Calculated properties

Q: What does TASK on r2SCAN geometries give for InGaZnO4:Re (R3m, 11.1% substitution on the In site, [Re] = 1.4×10²¹ cm⁻³) (ordered uncharged dopants in a crystal with separate gallium and zinc layers, r2SCAN-optimized lattice of the undoped material, spin-orbit effects ignored) (remark: not checked against measurements)?
A: The calculated majority-spin in-gap impurity band centroid above the valence band edge is 0.77 eV, the calculated E_min − E_VBM for the majority-spin impurity band in the gap is 0.60 eV, the calculated upper edge of the majority-spin impurity band in the gap, measured from the valence band maximum is 0.87 eV, the majority-spin in-gap impurity band (IB) filling factor is 100 %, the proportion of the impurity-induced majority-spin gap states residing on rhenium is 65 % and the combined contribution of the sites adjacent to the Re dopant to the spin-majority defect band in the gap is 19 %.